First-principles data

PtCoAl3 (space group P21/m)
functional: LDA
near-Fermi-level density of states (DOS, window half-width ≈ 0.4 eV): 0.509 states/eV per atom

SnSe₃ (space group P2₁/m), (100) slab, 5.6 Å thick film
functional: LDA
remark: doubtful: it includes the strain energy of another functional's geometry
E_surf: 0.2 J m⁻²

1T-SnS₂, silicon substituting for tin (Si_Sn), Si doping level: 5.56%
functional: r2SCAN+rVV10
calculated largest energy gap near the Fermi level: 1.692 eV
calculated energy of the lowest unoccupied state relative to the highest occupied state: 1.692 eV
experimental value: undoped SnS2 (hexagonal, P-3m1): band gap 2.22 eV (300 K)

TiMo₃Te₈ (space group P6̄m2)
functional: rVV10
near-Fermi-level density of states (DOS, window half-width ≈ 0.4 eV): 0.307 states/eV per atom

Ba₄ScNb₃O₁₂ (space group Im3̄m), neutral vacant niobium site (Vac_Nb), 40-atom host supercell
functional: rMS-RPBEl
near-Fermi-level density of states (DOS, window half-width ≈ 0.4 eV): 0.164 states/eV per atom

VHf₂TaC₄ (space group R3̄m), niobium substituting for hafnium (Nb_Hf), 1 in every 8 substituted
functional: r²SCAN
a: 3.164 Å
lattice constant c: 30.80 Å
mean dopant-site bond length (CN = 6): 2.256 Å
ΔV/V (per-atom volumes): -0.627 %

Cu₈P (space group I4/mmm)
functional: PET-MAD-S 1.6 (machine-learned potential)
atomic volume: 12 Å³ per atom

MnFePt₃Ni₃ (space group Pmmm)
functional: PBEsol+DMFT
calculated band gap: 0.0 eV

Nb₃WMo₆ (space group P2₁/m)
functional: PBEsol
remark: without LO-TO splitting
highest phonon wavenumber at q = 0 (without LO–TO splitting): 263 cm^-1

TaNb3Ni16Al4 (space group P-43m)
functional: r2SCAN+rVV10
calculated band gap: 0.0 eV

Be₂CdSe₃ (space group Fdd2), (010) slab, 17.4 Å thick film
functional: HLE17
electron affinity: 4.0 eV

Sn₃S₄Se₂ (space group R3), sheet, 3-layer-thick film
functional: MS-PBEl
mh* (harmonic average over directions): 0.548 m_e

HfAgZn₁₄ (space group Amm2), neutral vacant zinc site (Vac_Zn) (next to 1 Ag, 1 Hf and 12 Zn), 32-atom host supercell, chemical potentials taken from the elemental phases
functional: SevenNet-0 (machine-learned potential)
ΔEf: 0.6 eV

1T-NbS2 (space group P-3m1)
functional: HSE06+D3(BJ)
near-Fermi-level density of states (DOS, window half-width ≈ 0.4 eV): 0.399 states/eV per atom

Ta₄Nb₂Mo (space group Cmmm)
functional: rev-vdW-DF2
remark: doubtful: it includes the strain energy of another functional's geometry
Ta₄Nb₃–Ta₄Mo₃ mixing energy (P6/mmm endmembers as reference): -2.427 meV per atom

Ni₂AgCuIn₈ (space group P422), (110) slab, 9.3 Å thick film
functional: BEEF-vdW
remark: doubtful
near-Fermi-level density of states (DOS, window half-width ≈ 0.2 eV): 0.552 states/eV per atom

Sc₃MnNi₂ (space group P4/mmm), (110) slab, 4.4 Å thick film
functional: HSE06
remark: doubtful: it includes the strain energy of another functional's geometry
E_surf: 1.3 J m⁻²

VCr₈ (space group I4/mmm), (100) slab, 17.0 Å thick film
functional: LDA
calculated band gap: 0.0 eV

RhCo₈S₈ (space group I4/mmm)
functional: PBEsol
near-Fermi-level density of states (DOS, window half-width ≈ 0.4 eV): 0.417 states/eV per atom

Fr₂Se₃ (space group Cmc2₁), (110) slab, 19.5 Å thick film
functional: HSE06
calculated band gap: 1.9 eV

BaSi₂ (space group P6/mmm), magnesium substituting for silicon (Mg_Si), 1 in every 24 substituted
functional: r²SCAN
a: 4.146 Å
mean dopant-site bond length (CN = 3): 2.551 Å

MgSc₃Fe₂ (space group P4/mmm), (110) slab, 8.8 Å thick film
functional: HSE06
remark: doubtful: it includes the strain energy of another functional's geometry
E_surf: 0.4 J m⁻²

Cs₂CaClI₃ (space group Immm), (010) slab, 12.1 Å thick film
functional: HSE06
E_surf: 0.1 J m⁻²

B₈P₂As₂BiSb₃ (space group Pm)
functional: HSE06
atomic volume: 15 Å³ per atom